DFT (r2SCAN) gives the potassium lithium oxide KLiO (Cmce) (remark: without LO-TO splitting) a highest zone-center phonon frequency of 677 cm-1.

DD-RSH-CAM gives CH5NO2 (Pc) (at 2 GPa) a calculated band gap of 9.44 eV.

DFT (PBEsol) gives Mg2ZrS2O2 (Cm) a hole mass (harmonic mean over directions) of 0.647 m_e, a shear modulus (Hill average) of 30.76 GPa, a Young's modulus (Hill average) of 82.41 GPa, a highest zone-centre vibration of the computed cell of 578.8 cm⁻¹, an energy of mixing from Mg2ZrO4 and Mg2ZrS4 in the C2/m structure of 76.29 meV/atom and a Poisson's ratio (Hill average) of 0.340.

DFT (r2SCAN) gives the strontium copper oxide SrCu2O2 (I41/amd) (uniaxially strained by -1.6% along [110]) a volume of 14.5 Å³/atom.